DFT results

single Fe atom on freestanding monolayer 1H-MoSe2 with one Mo and its six coordinating Se atoms removed
functional: rev-vdW-DF2 on r2SCAN+rVV10 geometries
remark: not checked against measurements; the empty opening is metastable; assumes that the spin changes freely; leaving the opening costs more; a lower state that displaces an atom of the sheet isn't counted
barrier to pass through the sheet from its deepest site: 0.51 eV

isolated Sn atom on substrate-free 1T-PtSe2 single layer with a cross-layer Se vacancy pair on nearest-neighbour top and bottom sites
functional: RPBE on r2SCAN+rVV10 geometries
remark: not checked against measurements; leaving the opening costs more
barrier to pass through the sheet from its deepest site: 1.15 eV

one Hf atom on a free-standing octahedral (1T) SnS2 monolayer missing one S atom from its upper face
functional: rev-vdW-DF2 on r2SCAN+rVV10 geometries
remark: not checked against measurements; may not be converged; the highest hop lies on one face, not in the crossing; a lower state that displaces an atom of the sheet isn't counted
barrier to pass through the sheet from its deepest site: 2.79 eV

Sc adatom on a free-standing 1H-MoSe2 monolayer with two neighbouring V_Se2 column vacancies, top and bottom Se missing in each
functional: HSE06+rVV10 on r2SCAN+rVV10 geometries
remark: not checked against measurements; assumes that the spin changes freely; leaving the opening costs more
barrier to pass through the sheet from its deepest site: 1.05 eV

one Nb atom on defect-free freestanding single-layer 1T-PtS2
functional: rev-vdW-DF2 on r2SCAN+rVV10 geometries
remark: not checked against measurements; at its deepest site the atom has taken the place of one Pt, which it pushed off
barrier to pass through the sheet from its deepest site: 2.18 eV

one Ti atom on a perfect, vacancy-free 1H-MoSe2 ML sheet (freestanding)
functional: RPBE on r2SCAN+rVV10 geometries
remark: not checked against measurements; the saddle is unconfirmed; the highest hop lies on one face, not in the crossing; assumes that the spin changes freely; a lower state that displaces an atom of the sheet isn't counted
barrier to pass through the sheet from its deepest site: 0.59 eV

one Nb atom on a free-standing trigonal-prismatic (1H) MoTe2 monolayer missing one Te atom from its upper face
functional: rev-vdW-DF2 on r2SCAN+rVV10 geometries
remark: not checked against measurements; the top is a crossing of two electronic states; assumes that the spin changes freely; leaving the opening costs more
barrier to pass through the sheet from its deepest site: 4.41 eV

Ti adatom on freestanding pristine 1H-MoS2 monolayer, biaxially stretched by 4%
functional: HSE06+rVV10 on r2SCAN+rVV10 geometries
remark: not checked against measurements; may not be converged; assumes that the spin changes freely
barrier to pass through the sheet from its deepest site: 1.27 eV

Ta adatom on freestanding pristine 1H-MoS2 monolayer, biaxially stretched by 4%
functional: rev-vdW-DF2 on r2SCAN+rVV10 geometries
remark: not checked against measurements; the highest hop lies on one face, not in the crossing; assumes that the spin changes freely
barrier to pass through the sheet from its deepest site: 2.87 eV

lone gallium adatom on suspended monolayer 1H-MoSe2 with one Mo and three of its coordinating Se atoms missing, cut from the upper surface
functional: RPBE on r2SCAN+rVV10 geometries
remark: not checked against measurements; leaving the opening costs more
barrier to pass through the sheet from its deepest site: 0.70 eV